DFT results

InGaAlN3 (Cm) / LDA (remark: doubtful) / harmonic average of the effective mass of holes over crystal directions 0.429 m_e
Ta$_2$Mo$_3$VC$_3$ (#156) / BEEF-vdW / mean atomic volume 12.8 Å³ per atom
CaMgAgAuGa (#20) / PBEsol (remark: without LO-TO splitting) / highest optical phonon frequency at Γ 264 1/cm
TaZrS$_3$Te (#156) / HSE06+D3(BJ) / C33 72.88 GPa / C44 9.38 GPa / Poisson's ratio (Voigt–Reuss–Hill average) 0.306
IrCuGa4 (I422) / AM05 / density of electronic states g(E) within roughly 0.2 eV on either side of the Fermi level 0.432 states/eV per atom
CuSbS4 (C2/c) / LDA / ΔH$_f$ 0.03 eV atom⁻¹
Nb$_6$Mo$_4$CoRu (#139) / r2SCAN / magnetization M 0.14 μ_B/atom
ordered CaAl$_{0.5}$Ga$_{0.5}$SbO$_5$ (#5) / PBEsol / electron band mass 0.38 m_e
LaCoPoO$_6$ (#149) / r2SCAN / unit-cell parameter a 5.191 angstrom / lattice constant c 5.251 angstrom / mass density 6.813 g/cm^3 / mean nearest-neighbour (NN) spacing 1.979 angstrom / minimum first-shell distance around La 2.447 angstrom / longest La bond length in the first coordination shell 2.447 angstrom
NbP$_2$ (#12), +0.5% equibiaxial strain in (001) / r2SCAN (remark: without LO-TO splitting) / highest optical phonon frequency at Γ 436 1/cm
P$_2$Te$_5$ (#12) / optB86b-vdW / density of electronic states g(E) within roughly 0.2 eV on either side of the Fermi level 0.113 states/eV per atom
ordered LaCo$_2$Sb$_{0.5}$As$_{1.5}$ (#38) / SevenNet-0 (machine-learned potential) / aggregate shear-wave velocity V$_S$ 1.572 km/s / elastic-constant Debye temperature T$_D$ 200.8 K
ordered Ba$_{0.8}$Sr$_{0.2}$O (#87) / MACE-MPA-0 (machine-learned potential) / K$_0$ 66 GPa
CaCuGeSi2 (I4mm), on the lattice of CaPtGeSi2 / r2SCAN / ρ$_{ab}$ (phonon-limited, 300 K) 18.56 μΩ-cm / phonon-limited resistivity along the c axis at 300 K 82.92 μΩ-cm / electron-phonon coupling constant λ 0.617 / average distance an electron travels between collisions at 300 K 8.272 nm
Sr$_4$PbTe$_5$ (#139) / r²SCAN+SOC / ΔH$_f$ -1.70 eV atom⁻¹
V$_2$Al (#63), P = 9 GPa / PBEsol / frequency of the lowest Γ-point optical mode (negative values denote imaginary frequencies) 168.0 1/cm
Ta2Nb3W (R-3m) / PET-OMat-S (machine-learned potential) / K$_0$ 200 GPa
MgCdZn2Se2S2 (C2), -2.25% biaxial strain in the (001) plane, other dimensions held / r2SCAN / calculated bandgap energy 2.40 eV
Li3PSe3S (Cm) / PBEsol / frequency of the lowest Γ-point optical mode (negative values denote imaginary frequencies) 51.60 1/cm / direction-averaged optical dielectric constant 5.181 / n$_{avg}$ (long-wavelength limit, mean over directions) 2.276
L12 Pt$_3$Sn (#221), +1% biaxial strain in (111), no Poisson relaxation / HSE06 / frequency of the lowest Γ-point optical mode (negative values denote imaginary frequencies) 86.62 1/cm
ordered Mg$_{0.8}$Zn$_{0.2}$O (#166), +0.8% equibiaxial strain in (0001) / PET-OMAD-S (machine-learned potential) / E$_{strained}$ − E$_{unstrained}$ 1.466 meV per atom / average in-plane stress (σ$_{xx}$ + σ$_{yy}$)/2 (tensile > 0) 3.046 GPa
Sb$_2$S$_2$Se (#160) / HSE06+D3(BJ) / mean atomic volume 23.6 Å³ per atom
Ti$_2$Co$_3$NiAl$_6$ (#107), P = 6 GPa / PET-OMAD-S (machine-learned potential) / frequency of the lowest Γ-point optical mode (negative values denote imaginary frequencies) 157.4 1/cm
wolframite-type InTaO$_4$, under uniaxial strain of -1% in the [010] direction / r2SCAN / frequency of the lowest Γ-point optical mode (negative values denote imaginary frequencies) 108.9 1/cm / direction-averaged optical dielectric constant 4.498 / n$_{avg}$ (long-wavelength limit, mean over directions) 2.121